First-principles data

Q: What does r2SCAN+rVV10 give for BaAg4Te3 in P4/mmm?
A: The per-axis rms displacement of Ag atoms from equilibrium at 298 K is 0.212 Å, the per-axis rms displacement of Ba atoms from equilibrium at 298 K is 0.157 Å and the per-axis rms displacement of Te atoms from equilibrium at 298 K is 0.171 Å.